Within r2SCAN+U+rVV10, NiMgF6 (R-3) (temperature: 300, grain: 20) is found to have a phonon thermal conductivity in the c direction at 300 K from the BTE with r2SCAN+U force constants of 13.92 W m⁻¹ K⁻¹.